Calculated properties

DFT-LDA run on marcasite-type NiSe2 [Pnnm] finished: density of states within about 0.2 eV of the Fermi level = 0.602 states/eV per atom
DFT (PBEsol) run on Ni2Se3 [R-3c], (10-11) surface, 5.0 Å film finished: work function = 5.18 eV